Calculated properties

When the (110) surface of RuNi2Ga3 in P4/mmm (8.5 Å film) is calculated with r2SCAN, the work function is 4.81 eV.
We ran PBEsol on the InAg2Sr2(100) surface in C2/c (film thickness 10.3 Å) and found that its work function is 2.60 eV.